Calculated properties

- ZrCo2Si2 (#139): AM05 density of states within about 0.4 eV of the Fermi energy 0.599 states/eV per atom
- Pd6Ge2As (P-62m), (10-10) surface, 5.9 Å film: DFT-PBEsol density of states within about 0.2 eV of the Fermi energy 0.296 states/eV per atom